First-principles data

Compound, Symmetry, Case, Theory, Remark, Result
NbMo3, P4/mmm, "neutral Nb vacancy, 32-atom cell", DFT-PBEsol, -, density of states within about 0.4 eV of the Fermi energy 0.689 states/eV per atom
WRuNiSi₃, R3m, -, DFT-PBEsol, -, lowest optical phonon frequency at Γ (imaginary shown as negative) 94.56 cm-1
La₂Pt₆Zn, -, "(0001) thin film, about 12 Å thick (on the ordered crystal's own axes), with Pd for the outermost Pt", DFT-PBEsol, -, density of states within about 0.2 eV of the Fermi energy 0.224 states/eV per atom
MgZn₂P₂(112̄0) surface, P3̄m1, 7.8 Å film, MACE-MPA-0 (machine-learned potential), -, surface energy σ 0.69 J/m^2
Tl₂HSI, P4mm, -, r2SCANh, -, calculated widest band gap in the vicinity of the Fermi level 2.168 eV; calculated HOMO-LUMO energy gap ΔEHL 2.168 eV
Cd₂HgO₃(112̄0) surface, R3̄m, 5.1 Å film, DFT-PBEsol, -, surface energy σ 0.71 J/m^2
Co₂PtNi(100) surface, I4/mmm, 5.4 Å film, HSE12s, "doubtful: the cells may be in different spin or electronic states, so their differences needn't come from the stated change", magnetic moment 1.47 μ_B/atom
K₂NaCrH₆(110) surface, Fm3̄m, 8.5 Å film, DFT-HSE06, -, ionization energy 5.81 eV